{"compound": "fluorinated monoclinic HfO2(-111) surface (18.3 F/nm²)", "system": "surface F atom (bonded to 3 Hf; 3.6 Å below the adsorbate-free surface's top heavy atom; one of 2 alike) beside intact adsorbed InMe3, 0.76 nm⁻² coverage", "method": "r2SCAN on r2SCAN+rVV10 geometries", "remark": "the surface is metastable, as it has a lower form; partly dissociated, with a bond stretched by over 18%; at best metastable, as a reacted form is lower; a bond of the surface opens", "F Bader charge (ground state) [e]": -0.78, "final-state partial charge on F from Bader analysis, including the charge of the core hole [e]": -0.06, "range (max − min) of F 1s shifts over like atoms in the initial-state approximation [eV]": 0.19}